Calculations on a Zn atom (bonded to 4 O; 2.85 Å from the defect) at an O vacancy (charge 0; the missing O was bonded to 2 In and 1 Zn; nearest metals Zn at 1.7 Å, In at 1.9 Å, In at 2.4 Å, Zn at 2.9 Å and Zn at 3.1 Å) in amorphous InGaZnO4 (cooled at 270 K/ps) with r²SCAN (remark: such values missed their lab check; a learned potential made the glass) yield a C_Q (e²qQ/h) of ⁶⁷Zn of 27.6 MHz and an EFG tensor asymmetry of 0.86.